DFT results

compound	space group	case	theory	remark	magnetic moment per atom [μB per atom]
manganese germanium nitride (MnGeN2)	P63/mmc, #194	at the lattice parameters of CoGeN2	r2SCAN	-	0.72
1T-vanadium diselenide	P-3m1, #164	+2% [0001] uniaxial strain, lateral dimensions fixed	rVV10	-	0.26
Zn3Pt6CoNi2	C2/m, #12	-	PBEsol	doubtful	0.32
CuAuMnGeSe4	I-4, #82	-	LDA	-	0.60